| compound | space group | system | method | remark | result |
|---|---|---|---|---|---|
| amorphous 1:3:2 indium-gallium-zinc oxide | - | O atom (neighbours Ga at 1.87 Å (which has 4 O), In at 2.08 Å (5 O), In at 2.48 Å (6 O)), quenched, defect-free, sample ID 1, 1 eV broadening applied, energy calibrant: measured ZnO peak | LAK with a full core hole on r2SCAN geometries | such values missed their lab check; a learned potential made the glass | E_onset (O K-edge, σ = 0.25 Mb) 531.23 eV; O K-edge absorption centroid position in the 528–548 eV window 538.23 eV; O K-edge XAS peak position (1st of 2 peaks) 533.3 eV; O K-edge XAS peak position (peak 2 of 2) 540.1 eV |
| Ti2N | P42/mnm | Ta migration by the vacancy mechanism, on Ti's site, paired with a vacancy of Ti | optB86b-vdW on r2SCAN geometries | not checked against measurements | vacancy–solute binding energy, positive for attraction 0.21 eV |